DFT results

Within r2SCAN, an O atom (bonded to 1 In and 2 Ga; 3.09 Å from the defect) at an O vacancy (charge +2; the missing O was bonded to 1 In and 2 Ga; nearest metals Ga at 1.7 Å, Ga at 2.3 Å, In at 2.5 Å, Ga at 3.0 Å and Ga at 3.2 Å) in amorphous indium-gallium oxide (1:5 In:Ga) (remark: such values missed their lab check; a learned potential made the glass) is found to have a quadrupole coupling C_Q of ¹⁷O of 4.87 MHz and a field-gradient asymmetry η of 0.51.
An O atom (bonded to 3 In; 3.28 Å from the defect) at an O vacancy (charge +2; the missing O was bonded to 4 In; nearest metals In at 2.3 Å, In at 2.3 Å, In at 2.5 Å, In at 2.7 Å and Ga at 3.8 Å) in amorphous indium-gallium oxide (2:1 In:Ga) was studied in r2SCAN (remark: such values missed their lab check; a learned potential made the glass), where its quadrupole coupling C_Q of ¹⁷O equals 4.72 MHz and its field-gradient asymmetry η equals 0.33.
An O atom (bonded to 2 In and 2 Zn; 2.53 Å from the defect) at an O vacancy (charge +2; the missing O was bonded to 1 In and 3 Zn; nearest metals Zn at 1.8 Å, In at 2.5 Å, Zn at 2.5 Å, Zn at 2.6 Å and In at 3.3 Å) in amorphous indium-zinc oxide (1:2 In:Zn) was studied in LAK on r2SCAN geometries (remark: such values missed their lab check; a learned potential made the glass; includes a lasting rearrangement of the glass), where its quadrupole coupling C_Q of ¹⁷O equals 3.20 MHz.
Within r2SCAN, an O atom (bonded to 4 In; 3.83 Å from the defect) at interstitial H (charge -1; as a hydroxyl; nearest metals In at 2.4 Å, Ga at 2.5 Å, In at 2.5 Å, In at 2.6 Å and Zn at 2.7 Å) in amorphous In-Ga-Zn oxide (In:Ga:Zn = 4:1:1) (remark: such values missed their lab check; a learned potential made the glass; it may ionize in a larger cell; metals trap two of the electrons, and in HSE06 such forms are almost never as stable as charge +1; includes a lasting rearrangement of the glass; the sign means little, as η is near 1) is found to have a quadrupole coupling C_Q of ¹⁷O of 1.72 MHz and a field-gradient asymmetry η of 0.92.
An O atom (of a hydroxyl; neighbours In at 2.15 Å (which has 6 O), In at 2.36 Å (6 O), In at 2.47 Å (6 O); H at 0.972 Å; 0.97 Å from the defect) at interstitial H (charge -1; as a hydroxyl; nearest metals In at 2.7 Å, In at 2.9 Å, Ga at 3.1 Å, Ga at 3.2 Å and In at 3.2 Å) in amorphous In-Ga-Zn oxide (In:Ga:Zn = 1:2:1) was studied in LAK on r2SCAN geometries (remark: such values missed their lab check; a learned potential made the glass; metals trap two of the electrons, and in HSE06 such forms are almost never as stable as charge +1; includes a lasting rearrangement of the glass), where its quadrupole coupling C_Q of ¹⁷O equals -6.24 MHz and its field-gradient asymmetry η equals 0.28.
An O atom (bonded to 1 In and 3 Zn; 3.10 Å from the defect) at an O vacancy (charge +2; the missing O was bonded to 2 In and 2 Zn; nearest metals In at 2.2 Å, Zn at 2.2 Å, In at 2.4 Å, Zn at 2.5 Å and Zn at 3.2 Å) in amorphous In-Zn oxide (In:Zn = 1:5) was studied in HSE06 on r2SCAN geometries (remark: such values missed their lab check; a learned potential made the glass; the structure isn't a minimum in HSE06), where its quadrupole coupling C_Q of ¹⁷O equals -3.33 MHz.
Within r2SCAN, an O atom (bonded to 1 In, 1 Ga and 1 Zn; 3.05 Å from the defect) at an O vacancy holding one H (charge +1; as H on metal; the missing O was bonded to 1 Ga and 3 Zn; nearest metals Zn at 1.8 Å, Zn at 1.8 Å, Zn at 2.2 Å, Ga at 2.7 Å and Zn at 3.3 Å) in amorphous In-Ga-Zn oxide (In:Ga:Zn = 1:1:2) (remark: such values missed their lab check; a learned potential made the glass) is found to have a quadrupole coupling C_Q of ¹⁷O of 4.05 MHz and a field-gradient asymmetry η of 0.31.
Within r2SCAN, an O atom (bonded to 1 In and 3 Zn; 3.91 Å from the defect) at an O vacancy holding two H (charge +2; as one H on metal and a hydroxyl; the missing O was bonded to 4 Zn; nearest metals Zn at 1.9 Å, Zn at 1.9 Å, Zn at 2.1 Å, Zn at 3.2 Å and Zn at 3.4 Å) in amorphous indium-zinc oxide (1:3 In:Zn) (remark: such values missed their lab check; a learned potential made the glass) is found to have a quadrupole coupling C_Q of ¹⁷O of 2.76 MHz and a field-gradient asymmetry η of 0.52.
An O atom (bonded to 1 In and 2 Ga; to 3 In and 1 Ga without the defect; 2.72 Å from the defect) at an O vacancy holding one H (charge -1; as H on metal; the missing O was bonded to 2 In and 2 Ga; nearest metals Ga at 1.6 Å, Ga at 1.7 Å, In at 2.5 Å, In at 2.9 Å and In at 3.5 Å) in amorphous In-Ga-Zn oxide (In:Ga:Zn = 3:2:1) was studied in LAK on r2SCAN geometries (remark: such values missed their lab check; a learned potential made the glass; metals trap two of the electrons, and in HSE06 such forms are almost never as stable as charge +1; includes a lasting rearrangement of the glass), where its quadrupole coupling C_Q of ¹⁷O equals 3.75 MHz.
An O atom (bonded to 1 Ga and 2 Zn; 3.84 Å from the defect) at interstitial H (charge -1; as H on metal; nearest metals Ga at 1.6 Å, Zn at 2.9 Å, Zn at 3.1 Å, Ga at 3.2 Å and Zn at 3.4 Å) in amorphous gallium-zinc oxide (1:2 Ga:Zn) was studied in HSE06 on r2SCAN geometries (remark: such values missed their lab check; a learned potential made the glass; usually not the lowest form at this charge), where its quadrupole coupling C_Q of ¹⁷O equals 4.47 MHz.
An O atom (bonded to 4 In; 2.77 Å from the defect) at an O vacancy holding two H (charge 0; as two H on metals; the missing O was bonded to 2 In and 1 Ga; nearest metals In at 1.8 Å, In at 2.1 Å, Ga at 2.9 Å, In at 3.2 Å and In at 3.5 Å) in amorphous In-Ga-Zn oxide (In:Ga:Zn = 10:1:1) was studied in HSE06 on r2SCAN geometries (remark: such values missed their lab check; a learned potential made the glass), where its quadrupole coupling C_Q of ¹⁷O equals -2.55 MHz.
Within LAK on r2SCAN geometries, an O atom (bonded to 2 In and 2 Ga; 3.13 Å from the defect) at an O vacancy holding one H (charge -1; as H on metal; the missing O was bonded to 1 In, 1 Ga and 1 Zn; nearest metals Zn at 1.7 Å, In at 2.0 Å, Ga at 2.6 Å, Ga at 3.4 Å and Ga at 3.6 Å) in a-InGaZnO4 (cooling rate 3 K/ps) (remark: such values missed their lab check; a learned potential made the glass; metals trap two of the electrons, and in HSE06 such forms are almost never as stable as charge +1) is found to have a quadrupole coupling C_Q of ¹⁷O of 2.88 MHz.
Within HSE06 on r2SCAN geometries, an O atom (bonded to 3 In and 1 Zn; 2.97 Å from the defect) at interstitial H (charge -1; as a hydroxyl; nearest metals Zn at 2.5 Å, Zn at 2.6 Å, In at 2.7 Å, In at 2.8 Å and In at 2.9 Å) in amorphous indium-zinc oxide (2:1 In:Zn) (remark: such values missed their lab check; a learned potential made the glass; metals trap two of the electrons, and in HSE06 such forms are almost never as stable as charge +1; includes a lasting rearrangement of the glass; the sign means little, as η is near 1) is found to have a quadrupole coupling C_Q of ¹⁷O of 1.57 MHz.
An O atom (bonded to 4 In; 3.70 Å from the defect) at interstitial H (charge -1; as a hydroxyl; nearest metals In at 2.7 Å, Zn at 2.7 Å, Ga at 2.8 Å, Zn at 2.8 Å and Zn at 3.3 Å) in amorphous In-Ga-Zn oxide (In:Ga:Zn = 5:1:6) was studied in r2SCAN (remark: such values missed their lab check; a learned potential made the glass; it may ionize in a larger cell; metals trap two of the electrons, and in HSE06 such forms are almost never as stable as charge +1), where its quadrupole coupling C_Q of ¹⁷O equals -2.52 MHz and its field-gradient asymmetry η equals 0.43.
Within r2SCAN, an O atom (bonded to 2 Ga and 1 Zn; 3.61 Å from the defect) at an O vacancy with one H 2.3 Å away (charge -1; as H on metal; the missing O was bonded to 2 Ga and 1 Zn; the metals nearest to the vacant site are Zn at 1.2 Å, Ga at 1.7 Å, Ga at 2.5 Å, Ga at 3.0 Å and Ga at 3.1 Å) in amorphous gallium-zinc oxide (2:1 Ga:Zn) (remark: such values missed their lab check; a learned potential made the glass; metals trap two of the electrons) is found to have a quadrupole coupling C_Q of ¹⁷O of 5.11 MHz and a field-gradient asymmetry η of 0.85.
Within HSE06 on r2SCAN geometries, an O atom (bonded to 2 In and 1 Ga; 2.95 Å from the defect) at an O vacancy holding one H (charge -1; as H on metal; the missing O was bonded to 3 In and 1 Ga; nearest metals In at 2.1 Å, In at 2.2 Å, Ga at 2.5 Å, In at 2.7 Å and In at 3.6 Å) in amorphous In-Ga oxide (In:Ga = 3:1) (remark: such values missed their lab check; a learned potential made the glass; it may ionize in a larger cell; metals trap two of the electrons, and in HSE06 such forms are almost never as stable as charge +1) is found to have a quadrupole coupling C_Q of ¹⁷O of 5.36 MHz.
An O atom (bonded to 2 In and 1 Ga; 3.54 Å from the defect) at an O vacancy holding one H (charge -1; as H on metal; the missing O was bonded to 1 In, 2 Ga and 1 Zn; nearest metals Zn at 1.6 Å, Ga at 2.0 Å, Ga at 2.1 Å, In at 2.5 Å and Ga at 2.9 Å) in amorphous In-Ga-Zn oxide (In:Ga:Zn = 2:3:1) was studied in LAK on r2SCAN geometries (remark: such values missed their lab check; a learned potential made the glass; it may ionize in a larger cell; metals trap two of the electrons, and in HSE06 such forms are almost never as stable as charge +1), where its quadrupole coupling C_Q of ¹⁷O equals 4.66 MHz.
Within r2SCAN, an O atom (bonded to 2 Ga and 1 Zn at 1.82 to 1.96 Å) (the lower in coupling of 2 such) in amorphous gallium-zinc oxide (1:1 Ga:Zn) (defect-free, melt-quenched sample 4) (remark: such values missed their lab check; a learned potential made the glass) is found to have a quadrupole coupling C_Q of ¹⁷O of 5.69 MHz and a field-gradient asymmetry η of 0.64.
An O atom (bonded to 3 Ga; 2.25 Å from the defect) at an O vacancy (charge +2; the missing O was bonded to 3 Ga; nearest metals Ga at 1.9 Å, Ga at 2.2 Å, Ga at 2.9 Å, Ga at 3.0 Å and Ga at 3.2 Å) in am-Ga2O3 was studied in LAK on r2SCAN geometries (remark: such values missed their lab check; a learned potential made the glass; includes a lasting rearrangement of the glass), where its quadrupole coupling C_Q of ¹⁷O equals 5.36 MHz.
An O atom (bonded to 2 In and 2 Ga; to 1 In and 2 Ga without the defect; 2.62 Å from the defect) at an O vacancy with one H 2.6 Å away (charge -1; as H on metal; the missing O was bonded to 1 In and 2 Ga; the metals nearest to the vacant site are Ga at 1.4 Å, In at 1.9 Å, Ga at 2.1 Å, Zn at 3.1 Å and Ga at 3.4 Å) in amorphous In-Ga-Zn oxide (In:Ga:Zn = 1:4:1) was studied in LAK on r2SCAN geometries (remark: such values missed their lab check; a learned potential made the glass; metals trap two of the electrons, and in HSE06 such forms are almost never as stable as charge +1), where its quadrupole coupling C_Q of ¹⁷O equals 3.75 MHz.
An O atom (bonded to 1 In and 2 Ga; to 2 In and 1 Ga without the defect; 3.24 Å from the defect) at interstitial H (charge +1; as a hydroxyl; nearest metals Ga at 2.5 Å, In at 2.6 Å, Ga at 2.6 Å, Ga at 2.7 Å and In at 2.8 Å) in amorphous indium-gallium oxide (1:1 In:Ga) was studied in HSE06 on r2SCAN geometries (remark: such values missed their lab check; a learned potential made the glass; includes a lasting rearrangement of the glass), where its quadrupole coupling C_Q of ¹⁷O equals 5.46 MHz.
Within LAK on r2SCAN geometries, an O atom (bonded to 1 In and 2 Ga; 3.55 Å from the defect) at an O vacancy (charge +2; the missing O was bonded to 1 In and 2 Ga; nearest metals Ga at 2.1 Å, Ga at 2.2 Å, In at 2.8 Å, In at 3.4 Å and In at 3.5 Å) in amorphous phase of In-Ga-Zn-O with 3:1:1 cation stoichiometry (remark: such values missed their lab check; a learned potential made the glass) is found to have a quadrupole coupling C_Q of ¹⁷O of 5.03 MHz.
Within LAK on r2SCAN geometries, an O atom (bonded to 1 Ga and 3 Zn; 3.23 Å from the defect) at an O vacancy holding two H (charge 0; as two H on metals; the missing O was bonded to 1 Ga and 3 Zn; nearest metals Ga at 1.8 Å, Zn at 2.0 Å, Zn at 2.7 Å, Zn at 2.8 Å and Zn at 3.1 Å) in amorphous Ga-Zn oxide (Ga:Zn = 1:5) (remark: such values missed their lab check; a learned potential made the glass) is found to have a quadrupole coupling C_Q of ¹⁷O of 3.36 MHz.
An O atom (bonded to 2 In, 1 Ga and 1 Zn at 1.93 to 2.20 Å) in amorphous phase of In-Ga-Zn-O with 2:1:2 cation stoichiometry (defect-free, melt-quenched sample 7) was studied in r2SCAN (remark: such values missed their lab check; a learned potential made the glass), where its quadrupole coupling C_Q of ¹⁷O equals -3.37 MHz and its field-gradient asymmetry η equals 0.39.
An O atom (bonded to 2 Ga and 1 Zn; 3.99 Å from the defect) at interstitial H (charge +1; as a hydroxyl; nearest metals Ga at 2.3 Å, Ga at 2.4 Å, Ga at 2.6 Å, Zn at 2.6 Å and Ga at 3.1 Å) in amorphous gallium-zinc oxide (5:1 Ga:Zn) was studied in r2SCAN (remark: such values missed their lab check; a learned potential made the glass), where its quadrupole coupling C_Q of ¹⁷O equals 5.67 MHz and its field-gradient asymmetry η equals 0.50.
An O atom (bonded to 1 In and 2 Ga; 3.69 Å from the defect) at interstitial H (charge +1; as a hydroxyl; nearest metals Ga at 2.6 Å, Ga at 2.6 Å, Ga at 2.7 Å, Ga at 3.1 Å and In at 3.3 Å) in amorphous indium-gallium oxide (1:2 In:Ga) was studied in LAK on r2SCAN geometries (remark: such values missed their lab check; a learned potential made the glass; includes a lasting rearrangement of the glass), where its quadrupole coupling C_Q of ¹⁷O equals 4.65 MHz.
Within HSE06 on r2SCAN geometries, an O atom (bonded to 1 In, 2 Ga and 1 Zn at 1.87 to 2.57 Å) in amorphous phase of In-Ga-Zn-O with 2:1:3 cation stoichiometry (defect-free, melt-quenched sample 6) (remark: such values missed their lab check; a learned potential made the glass) is found to have a quadrupole coupling C_Q of ¹⁷O of 3.40 MHz.
An O atom (bonded to 3 In and 1 Zn; 3.20 Å from the defect) at an O vacancy (charge 0; the missing O was bonded to 2 In and 2 Zn; nearest metals Zn at 1.5 Å, In at 1.9 Å, In at 2.0 Å, Zn at 2.9 Å and Zn at 3.5 Å) in amorphous phase of In-Ga-Zn-O with 5:1:3 cation stoichiometry was studied in r2SCAN (remark: such values missed their lab check; a learned potential made the glass; the structure isn't a minimum in HSE06), where its quadrupole coupling C_Q of ¹⁷O equals -2.05 MHz and its field-gradient asymmetry η equals 0.40.